DFT results

formula & space group & system & functional & remark & energy of substitution [eV] \\
\hline
Ta$_2$Si & #140 & Ge$_{Si}$ defect, site fraction 1/8 & PBE & - & 0.86 \\
BN & #216 & Si$_{B}$ defect, site fraction 1/27 & MACE-MPA-0 (machine-learned potential) & - & 3.25 \\
SbI$_3$Cl$_8$ & #2 & Se$_{Cl}$ defect (site 2 of 4), site fraction 1/24 & r2SCAN+D3(BJ)-ATM & doubtful: it includes the strain energy of another functional's geometry & 1.39 \\
calcite-type GaBO$_3$ & - & Si$_{B}$ defect, site fraction 1/8 & PBE & - & 2.59 \\
HfZr3O8 & I-42m & F substituting for O (next to 1 Hf and 1 Zr), 1 in 16 & revPBE & doubtful: it includes the strain energy of another functional's geometry & 0.75 \\
AlBN$_2$ & #8 & S$_{N}$ defect (4-fold site), site fraction 1/16 & LDA & doubtful: it includes the strain energy of another functional's geometry & 4.84 \\
CoPdSi & P-62m & As substituting for Si (next to 6 Co and 3 Pd), 1 in 9 & r²SCAN & doubtful: it includes the strain energy of another functional's geometry & 1.05 \\
Ti$_3$TaSi$_4$ & #47 & Nb$_{Ta}$ defect, site fraction 1/4 & PBEsol & - & -0.25 \\
ordered W$_{0.5}$Mo$_{0.5}$Al$_5$ & #149 & Zn$_{Al}$ defect (site 2 of 5), site fraction 1/30 & PW91 & doubtful: it includes the strain energy of another functional's geometry & 0.57 \\
MnSe & C2/m & Sb substituting for Se, under +2% of biaxial strain in the (11-20) plane, 1 in 18 & PBEsol & - & 1.93 \\
AlYN$_2$ & #166 & Hg$_{Y}$ defect, site fraction 1/7 & PET-OMat-S+D3(BJ) (machine-learned potential) & - & 6.06 \\
W$_2$Ta$_2$CN$_3$ & #35 & Nb$_{W}$ defect, site fraction 1/8 & r²SCAN & - & -2.17 \\
Ga4Al3As7 & P1 & Si substituting for As (site 6 of 7), 1 in 14 & PET-OMat-S (machine-learned potential) & - & 1.56 \\
L12 Co$_3$Nb & - & Zr$_{Nb}$ defect, site fraction 1/8 & PET-OMAD-S (machine-learned potential) & - & 0.04 \\
ordered WGe$_{0.75}$Si$_{1.25}$ & #38 & Al$_{Ge}$ defect (site 2 of 3), site fraction 1/6 & r²SCAN & - & -0.79 \\
β-MoSi$_2$ & - & B$_{Si}$ defect, site fraction 1/18 & PBEsol & - & 1.31 \\
TaTiSi$_4$ & #22 & Nb$_{Ti}$ defect, site fraction 1/6 & r²SCAN & - & 0.19 \\
Zr2GeSiO8 & I-4 & Y substituting for Zr (site 1 of 2), 1 in 4 & MACE-MPA-0 (machine-learned potential) & - & 1.68 \\
Mo$_3$NaSe$_3$ & #176 & K$_{Na}$ defect, site fraction 1/4 & PET-MAD-S 1.6 (machine-learned potential) & - & -0.48 \\
Al2NP & R-3m & Si substituting for N, 1 in 7 & revPBE & doubtful: it includes the strain energy of another functional's geometry & 1.50 \\
Si$_4$C$_3$Ge & #215 & B$_{C}$ defect, site fraction 1/12 & PBE & - & 0.14 \\
costibite CoSbS & Pmn21 & Fe substituting for Co, 1 in 8 & PBEsol & doubtful & 0.19 \\
Al$_2$Au$_2$Th & #67 & Cd$_{Au}$ defect (5-fold site), site fraction 1/12 & r²SCAN & - & 1.67 \\
MoNbSe$_2$Te$_2$ & #156 & vanadium at the Mo position, site fraction 1/4 & PET-OMat-S (machine-learned potential) & doubtful: it includes the strain energy of another functional's geometry & -0.17 \\